{"formula": "monoclinic FeMn2LiF8", "sg": "C2", "xc": "the learned potential PET-OMATPES, at its own relaxed structure and not DFT's", "relaxed volume (MLIP only) [A^3/atom]": 11.26, "formation energy ΔE_f predicted by a machine-learned interatomic potential (MLIP) for its own relaxed structure [eV/atom]": -2.857, "E_hull (ML potential only, no DFT relaxation) [meV atom⁻¹]": 20}
{"formula": "tetragonal Mn2RbSbSe", "sg": "I4mm", "xc": "a learned potential, which relaxed it where DFT didn't", "relaxed volume (MLIP only) [A^3/atom]": 28.42, "formation energy ΔE_f predicted by a machine-learned interatomic potential (MLIP) for its own relaxed structure [eV/atom]": -0.657, "E_hull (ML potential only, no DFT relaxation) [meV atom⁻¹]": 40}
{"formula": "scheelite-type barium tungsten oxide", "xc": "PBE0", "total magnetic moment per atom [Bohr magnetons per atom]": 0.00}
{"formula": "LiIO3", "sg": "P63", "observed": "shear modulus = 22.53 GPa (hexagonal, 298 K, Hill average of measured adiabatic single-crystal elastic constants), Young's modulus = 55 GPa", "xc": "DFT-r2SCAN", "elastic shear modulus [GPa]": 23.9, "Young's modulus [GPa]": 59}
{"formula": "monoclinic boron orthophosphate", "sg": "P2/c", "xc": "DFT-HSE06", "calculated minimum vertical gap between the valence and conduction bands [eV]": 9.40}
{"formula": "rhombohedral Fe4LaBa3O12", "sg": "R-3", "xc": "DFT-r2SCAN", "volumetric mass density [g/cm3]": 6.57, "decomposition energy ΔE_d (compound minus competing phases) [meV atom⁻¹]": 28, "energy of cohesion [eV/atom]": 5.51}
{"formula": "γ-dicalcium germanate", "case": "start: r²SCAN", "xc": "GW (G0W0@r2SCAN)", "calculated bandgap [eV]": 6.47}
{"formula": "orthorhombic NiV2B2", "sg": "Immm", "xc": "DFT-r2SCAN", "bulk modulus K [GPa]": 279}
{"formula": "orthorhombic KB5C", "sg": "Pmc21", "xc": "DFT-PBE", "formation enthalpy [eV/atom]": -0.12}
{"formula": "rhombohedral BiGdBr6", "sg": "R3", "xc": "r2SCAN+rVV10", "remark": "the magnetic order is undecided", "maximum local magnetic moment [μ_B]": 6.97, "saturation magnetic polarisation J_s [T]": 0.29, "energy change from FM to the most stable non-FM ordering [meV per magnetic atom]": 0.0}
{"formula": "orthorhombic NiK2O2", "sg": "Immm", "xc": "DFT-HSE06", "calculated minimum vertical gap between the valence and conduction bands [eV]": 4.01}
{"formula": "hexagonal Mo2TaN3", "sg": "P-6m2", "xc": "DFT-PBE", "formation enthalpy [eV/atom]": -0.62}
{"formula": "orthorhombic diarsenic trioxide", "sg": "Fdd2", "case": "gap: HSE06, wavelength: 589, thickness: 500", "observed": "As2O3 (claudetite, P21/c): size of the birefringence = 0.14 (greatest minus least index); As2O3 (phase not stated): refractive index = 1.755 (at 589 nm, cation coordination 3, mean if anisotropic)", "xc": "an independent-particle absorption spectrum (r2SCAN+rVV10, shifted to HSE06's gap)", "calculated offset of the absorption edge above E_g [eV]": 0.30, "spread in the absorption edge across light polarizations [eV]": 0.16, "linear absorption coefficient at a wavelength of 589 nm [per μm]": 0.00, "theoretical maximum solar cell efficiency for a film 500 nm thick [%]": 0.0, "n(589 nm)": 1.87, "refractive-index anisotropy at 589 nm": 0.113}
{"formula": "hexagonal Sn3Ca5", "sg": "P63/mcm", "xc": "r2SCAN+rVV10", "formation enthalpy [eV/atom]": -0.73}
{"formula": "hexagonal ZnNaP", "sg": "P63/mmc", "xc": "HSEsol", "calculated bandgap [eV]": 1.92}
{"formula": "cubic Rh4Fe3Sb5", "sg": "P-43m", "xc": "DFT-r2SCAN", "maximum local magnetic moment [μ_B]": 3.44, "saturation magnetic polarisation J_s [T]": 0.59, "magnitude of the spin polarization at the Fermi level [%]": 28, "energy change from FM to the most stable non-FM ordering [meV per magnetic atom]": 101.9}